First-principles data

When a Zn atom (with a share of the trapped electrons; neighbours O at 2.08, 2.08, 2.08 and 2.30 Å; nearest metal Zn at 2.53 Å; 1.79 Å from the defect) at an O vacancy holding one H (charge -1; as H on metal; the missing O was bonded to 3 In and 1 Zn; nearest metals Zn at 1.5 Å, Zn at 1.7 Å, Zn at 1.8 Å, Zn at 2.4 Å and Zn at 3.2 Å) in amorphous InGaZnO4 (a-InGaZnO4) is calculated with LAK on r2SCAN geometries (remark: such values missed their lab check; a learned potential made the glass; metals trap two of the electrons, and in HSE06 such forms are almost never as stable as charge +1; includes a lasting rearrangement of the glass), the ⁶⁷Zn NMR quadrupolar coupling parameter C_Q is 14.3 MHz and the electric field gradient asymmetry parameter is 0.22.